Computed values

Within r2SCAN+rVV10, InScKCsCl6 [R3] is found to have an energy of mixing from Cs2ScInCl6 and K2ScInCl6 in the R-3 structure of 5.994 meV/atom.